Simulation summary

[r²SCAN] trigonal NaCuAlF6 in #163: formation energy = -3.00 eV/atom
[r2SCAN+rVV10] monoclinic SrCeBr6 in #15: volume = 37.6 Å³/atom
[r²SCAN] MgAu8Ga2 in P-1: electrons per atom (filled shells, Au 5d) = 9.7, band centre from the Fermi level (filled shells, Au 5d) = -4.75 eV, electrons per atom (filled shells, Ga 4s) = 1.4, band centre from the Fermi level (filled shells, Ga 4s) = -7.01 eV, electrons per atom (filled shells, Ga 4p) = 2.6, band centre from the Fermi level (filled shells, Ga 4p) = -4.22 eV
[r²SCAN] SrNiIn5 in P4/mmm: field gradient Vzz (Sr) = 1.51 ×10²¹ V/m², field gradient's asymmetry (Sr) = 0.00, quadrupole coupling size (Sr) = 11.2 MHz, highest NQR line (Sr) = 1.86 MHz, field gradient Vzz (Ni) = -1.06 ×10²¹ V/m², field gradient's asymmetry (Ni) = 0.00
[r2SCAN+SOC] tetragonal TiMnCu4Al2 in #123: magnetic anisotropy constant = -0.10 MJ/m³, magnetic anisotropy energy = -0.067 meV per magnetic atom, spin magnetisation = 0.46 T
[r²SCAN] Pt6B in C2/c: volume = 14.4 Å³/atom
[r²SCAN] trigonal Mg4B2S6O25 in #147: bulk over shear modulus = 1.30, longitudinal sound speed = 6.68 km/s, transverse sound speed = 4.12 km/s, mean sound speed = 4.54 km/s, Debye temperature = 602 K, minimum lattice thermal conductivity = 1.6 W/(m K)
[r2SCAN+rVV10] AgPSe2 in P212121: bulk modulus = 8 GPa
[r2SCAN+U] trigonal InCrUO6 in #163: magnetisation = 0.32 T
[r²SCAN] tetragonal SrCa3Ag4 in #123: reflectance (450 nm) = 51 %, reflectance (550 nm) = 61 %, reflectance (633 nm) = 56 %, reflectance (650 nm) = 54 %
[r²SCAN] orthorhombic Ni5Pt6Ga in #65: states at the Fermi level = 0.85 per eV per atom
[r2SCAN+rVV10] orthorhombic K2PdSb2 in #63: electrons per atom (filled shells, K 3p) = 6.0, band centre from the valence band top (filled shells, K 3p) = -14.61 eV, electrons per atom (filled shells, Pd 4d) = 9.4, band centre from the valence band top (filled shells, Pd 4d) = -2.32 eV, electrons per atom (filled shells, Sb 5s) = 1.7, band centre from the valence band top (filled shells, Sb 5s) = -8.74 eV